Simulation summary

Within HSE06 on r2SCAN geometries, an O atom (bonded to 2 In, 1 Ga and 1 Zn; 3.44 Å from the defect) at an O vacancy (charge +2; the missing O was bonded to 1 In and 2 Ga; nearest metals Ga at 1.6 Å, Ga at 2.1 Å, In at 2.3 Å, In at 3.3 Å and Zn at 3.6 Å) in amorphous InGaZnO4 (cooled at 270 K/ps) (remark: such values missed their lab check; a learned potential made the glass; includes a lasting rearrangement of the glass) is found to have a quadrupole coupling C_Q of ¹⁷O of -3.28 MHz.
Within r2SCAN molecular dynamics, one impact of a neutral 50 eV Ar atom on adsorbate-free monoclinic HfO₂(1̄11) (incident along the normal, aimed at a point 0.1 Å from the highest atom, which is O, on a line that passes 0.10 Å from O at the top and 1.82 Å from Hf 0.9 Å below the top, slab at 0 K, depths below the host's highest atom, negative above it) (remark: one trajectory, not a mean) is found to have a depth of the projectile (at 30.8 fs) of -0.14 Å, a depth of the projectile (at 61.9 fs) of -0.09 Å, a depth of the projectile (at 90.6 fs) of -0.61 Å, a depth of the projectile (at 115.9 fs) of -1.18 Å, a depth of the projectile (at 163.7 fs) of -2.35 Å and a depth of the projectile (at 189.3 fs) of -2.97 Å.
SiCl₄ on hydroxylated monoclinic ZrO₂(1̄11) with 4.5 bridging OH per nm² (intact molecule, surface coverage 0.75 nm^-2) was studied in r2SCAN+rVV10 (remark: not checked against measurements; partly dissociated, with a bond stretched by over 18%; a bond of the surface opens), where its adsorption energy (negative if bound) equals -2.27 eV.
Within r²SCAN, an O atom (bonded to 2 In and 2 Zn at 1.97 to 2.24 Å) in amorphous oxide with a metal composition of In:Ga:Zn = 2:1:1 (pristine, quenched model 5) (remark: such values missed their lab check; a learned potential made the glass) is found to have a quadrupole coupling C_Q of ¹⁷O of -2.04 MHz and a field-gradient asymmetry η of 0.45.
A surface O atom (bonded to 2 Al, and to W of the adsorbate; 0.3 Å above the adsorbate-free surface's top heavy atom) beside reacted WF6 (split into F4W (on Al and O) and 2 × F (on Al)) on clean (0001)-oriented α-Al₂O₃ surface (at a coverage of 0.73/nm²) was studied in r2SCAN ΔSCF on r2SCAN+rVV10 geometries (remark: its lab check passed, but had no case like this; other products may be lower; less sure, as electrons probably drifted into a level that the hole pulls down), where its core-level O 1s binding energy (from the vacuum level of the adsorbate-free surface, calibrated to one measured line) equals 537.11 eV, its core-level O 1s binding-energy shift (relative to the substrate's own line) equals 1.78 eV and its final-state (screening) part of the O 1s shift (relative to the substrate's own line) equals -0.65 eV.
Sc-substituted polar orthorhombic HfO₂ with Sc on 18.8% of cation sites and 4.69% of the O sites vacant to compensate it (zero stress, single Hf₂₆Sc₆O₆₁ SQS cell, homogeneous polarization switching with polar and spacer layers interchanged) was studied in r2SCAN+rVV10 (remark: this method missed its lab check; the polar phase is strongly distorted; a more distorted form of the stress-free polar phase is lower; real films switch at far lower fields), where its intrinsic coercive field from the path's steepest slope (forward) equals 8.6 MV/cm and its intrinsic coercive field from the path's steepest slope (backward) equals 1.6 MV/cm.
The reaction Si2H6(g) → Si2H5* + H* (dissociative adsorption) at the two atoms of one dimer (bare Si and bare Si) on clean 2×1-reconstructed Si(001) surface with one Ge impurity just beneath the reaction site (in-plane supercell area 2.36 nm²) was studied in HSE06-D3(BJ)//r2SCAN+rVV10 (remark: not checked against measurements), where its adsorption energy before reaction (negative if bound) equals -0.84 eV and its reaction energy (from the separated reactants to the product) equals -2.71 eV.
the reaction CHCHCHCHCO* → CCHCHCHCO* + H* on Co(0001) was studied in rev-vdW-DF2, where its C-H distance in the transition state (breaking bond) equals 1.65 Å, its magnitude of the transition state's imaginary frequency (rigid slab) equals 762 cm-1, its net Bader charge on the adsorbate in the transition state equals -1.25 e and its zero-point correction to the forward barrier equals -0.12 eV.
Migration of the hydrogen interstitial in orthorhombic IrSi (Pnma) was studied in r²SCAN (remark: not checked against measurements), where its migration barrier for diffusion along [010] (without zero-point energy) equals 0.39 eV and its migration barrier for diffusion along [010] (with zero-point energy) equals 0.40 eV.
the aqueous equilibrium [Sc(H2O)7]³⁺ + F⁻ ⇌ [ScF(H2O)5]²⁺ + 2 H2O was studied in DLPNO-CCSD(T)/CBS//B3LYP-D4 plus ωB97M-V/SMD solvation with no outer waters (remark: the same calculation in ωB97M-V/SMD missed its lab check; the method's mean absolute error on like measurements is 9.5 log units), where its log10 of the binding constant at 25 °C equals 27.5.
Within r2SCAN+rVV10, polar orthorhombic (Pca21) Hf0.5Zr0.5O2 with Y on 12.5% of the cation sites, Ge on 6.25% of the cation sites and compensating vacancies on 3.12% of the O sites (stress-free, one quasi-random Hf13Zr13Y4Ge2O62 cell) is found to have a density of 7.617 g/cm³ and an effective polar phonon frequency of 282 cm-1.
Within ωB97M-V//ωB97X-D3(BJ), the gas-phase ion-pair formation e⁻ + MeSH → CH2SH⁺ + H⁻ + e⁻ (parent molecule: methanethiol) (remark: not checked against measurements) is found to have a thermochemical threshold energy at 0 K of 10.76 eV.
Within optB88-vdW//rev-vdW-DF2, NbF₂(ads) → NbF(ads) + F(ads) on Si-terminated NbSi₂(101̄2) (remark: the same calculation in rev-vdW-DF2 missed its lab check; the surface itself rearranges; the saddle has no imaginary mode on a rigid slab) is found to have an activation barrier from the adsorbed reactant of 0.52 eV.
Within transition-state theory on ωB97M-V//r2SCAN+rVV10, the reaction O-H* + Ru(tmm)(CO)3 → O-Ru(CO)3(tmm·H)* (Ru(tmm)(CO)3 = tricarbonyl(trimethylenemethane)ruthenium) at a full inhibitor layer of benzotriazole (bound by benzotriazole + OH* → C6H4N3* + H2O; 2.1 per nm²), less one molecule per cell, on a-SiO₂ (4.1 OH/nm²) (1.45 nm² surface unit cell, gas-phase pressure of 10 Pa) (remark: not checked against measurements; a lower path may exist; one patch of a glass that a learned potential made; the reference layer relaxed to a lower form; the slab has a lower form; with estimated vibrations) is found to have a Arrhenius activation energy of the reaction from the adsorbed state (250 °C) of 1.69 eV, a log10 of the rate constant of the reaction from the adsorbed state in s⁻¹ (250 °C) of -3.3, a log10 of the reverse rate constant in s⁻¹ (250 °C) of -3.7 and a log10 of the forward rate per site in s⁻¹, ignoring the reverse reaction (250 °C) of -10.1.
Within PBEsol + Boltzmann transport with a constant relaxation time, tetragonal LaIr₂As₂ (P4/nmm) (r2SCAN-optimized geometry) (remark: the same calculation in r2SCAN missed its lab check on Hall coefficients for a constant mean free path) is found to have an ordinary weak-field Hall coefficient at 295 K (negative if electron-like) (field along a) of 3.34 ×10⁻¹⁰ m³/C, an ordinary weak-field Hall coefficient at 295 K (negative if electron-like) (field along c) of 3.86 ×10⁻¹⁰ m³/C and an ordinary weak-field Hall coefficient at 295 K (negative if electron-like) (averaged over directions) of 3.52 ×10⁻¹⁰ m³/C.
Within scalar-relativistic Hartree-Fock, an isolated pair of neutral C and Cl atoms (lowest electronic state found, head-on collision, by centre-of-mass energy) (remark: not checked against measurements) is found to have a distance of closest approach (at 1 eV) of 1.300 Å, a distance of closest approach (at 3 eV) of 1.237 Å, a distance of closest approach (at 10 eV) of 1.111 Å, a distance of closest approach (at 30 eV) of 0.949 Å, a distance of closest approach (at 100 eV) of 0.732 Å and a distance of closest approach (at 300 eV) of 0.4972 Å.
The deformation-type intrinsic stacking fault (I2) on (0001) in hexagonal Ti (P6₃/mmc) (in-plane biaxial strain of −2% (negative = compressive)) was studied in LDA on r2SCAN geometries (remark: not checked against measurements), where its fault energy equals 318 mJ/m².
Within PBE0-D3(BJ)/SMD//B3LYP-D4 with no outer waters, the complexation equilibrium [Cu(H₂O)₆]²⁺ + C₃H₆NO₃⁻ ⇌ [Cu(C₃H₆NO₃)(H₂O)₄]⁺ + 2 H₂O in water (ligand, in any protonation state: L-serinate) (remark: the same calculation in ωB97M-V/SMD missed its lab check; the method's mean absolute error on like measurements is 8.8 log units) is found to have a log10 of the binding constant at 25 °C of 19.3.
Within PBEsol, cubic Mo (Im3̄m) ((110)[11̄1] shear loading, all other σij = 0) (remark: the same calculation in r2SCAN missed its lab check) is found to have an ideal shear strength (first peak of the true stress) of 16.6 GPa.
Within HSE06 ΔSCF on r2SCAN+rVV10 geometries, a Cl atom (bonded to Al, and to Al of the surface; one of 2 alike) of intact adsorbed AlCl3 on clean AlN(101̄0) surface (at a coverage of 1.08/nm²) (remark: not checked against measurements; at best metastable, as a reacted form is lower) is found to have a core-level Cl 2p3/2 binding-energy shift (relative to Cl bonded to Al in gaseous AlCl3) of -2.20 eV.
A phosphorus substitutional on silicon in 4H-SiC (4H polytype, quasicubic silicon site, +1 charge state, defect density 1 × 10²⁰ cm⁻³, without phonon-electron scattering) was studied in r2SCAN + T-matrix and Boltzmann transport (remark: this method missed its lab check on dopants that give free carriers), where its mean phonon-defect scattering rate from the mass change alone (2 THz) equals 0.00076 ns⁻¹, its mean phonon-defect scattering rate from the mass change alone (3 THz) equals 0.0041 ns⁻¹, its mean phonon-defect scattering rate from the mass change alone (4 THz) equals 0.014 ns⁻¹, its mean phonon-defect scattering rate from the mass change alone (6 THz) equals 0.092 ns⁻¹, its mean phonon-defect scattering rate from the mass change alone (8 THz) equals 0.63 ns⁻¹ and its mean phonon-defect scattering rate from the mass change alone (12 THz) equals 2.0 ns⁻¹.
P on N's site in h-BN (P63/mmc) was studied in HSE06, where its distance from the P atom to its nearest neighbour, B (charge +1) equals 1.82 Å, its displacement of the P atom from the lattice site (charge +1) equals 0.96 Å, its distance from the P atom to its nearest neighbour, B (charge 0) equals 1.81 Å, its displacement of the P atom from the lattice site (charge 0) equals 0.93 Å, its distance from the P atom to its nearest neighbour, B (charge -1) equals 1.84 Å and its displacement of the P atom from the lattice site (charge -1) equals 1.14 Å.
MoO(NH)Cl₃*-to-MoO(HCl)NCl₂* conversion on Mo/N-terminated beta-Mo₂N(001) was studied in rev-vdW-DF2 (remark: this method puts whole depositions too far uphill), where its reaction energy (each species adsorbed separately) equals 1.44 eV.
Within r2SCAN+rVV10, W_6/ZrN(100) (clean surface) (minimum-energy configuration found, non-reacted with the surface) (remark: this method missed its lab check; the program warned about an electronic state) is found to have a binding energy per atom against isolated adatoms (positive if bound) of 2.01 eV, an energy to detach one atom as an isolated adatom of 2.28 eV, an energy per atom relative to the bulk metal of 2.26 eV, a binding energy per atom against free atoms (positive if bound) of 6.09 eV, an energy to split into adsorbed clusters of 4 and 2 atoms of 2.79 eV and an energy to split into adsorbed clusters of 3 and 3 atoms of 4.36 eV.